DFT results

Sr3Cu2Fe2O5S2 (I4/mmm), -2% isotropic strain within the (001) plane | SevenNet-l3i5 (machine-learned potential) | energy relative to the unstrained cell: 7.205 meV/atom | mean in-plane stress, positive in tension: -3.959 GPa